r2SCAN molecular dynamics run on hydroxylated monoclinic HfO2(-111), with 2.3 terminal OH and 2.3 bridging OH per nm², recoil ejection of OH from the surface, kick along the outward normal to the group OH as a whole, which has 1 O-Hf bond to the surface and whose O lies 0.57 Å below the highest atom, 1.31 nm² cell at 0 K, one trajectory after a recoil of 6.542 eV finished: attractive force drawing OH back to the surface after 6.45 fs = 3.09 eV/Å, attractive force drawing OH back to the surface after 13.8 fs = 2.49 eV/Å, attractive force drawing OH back to the surface after 22.34 fs = 1.66 eV/Å, attractive force drawing OH back to the surface after 31.34 fs = 1.14 eV/Å, attractive force drawing OH back to the surface after 41.84 fs = 0.86 eV/Å, attractive force drawing OH back to the surface after 53.84 fs = 0.50 eV/Å